Calculated properties

r2SCAN meta-GGA predicts that Ag-doped Σ9 (221)[11̄0] symmetric tilt grain boundary of fcc Cu (most compressed Cu substitutional site, solute coverage 1/0.77 nm⁻²) (remark: this method missed its lab check) has a segregation energy from a substitutional site in bulk Cu (negative if bound) of 0.04 eV.